DFT results

Compound, Space group, Method, Density of states within about 0.4 eV of the Fermi energy [states/eV per atom], Enthalpy of mixing ΔH_mix from the Fm-3m end members ZrN and ZrC [meV/atom]
Zr8C7N, Fm-3m, DFT (PBE), 0.172, -24.96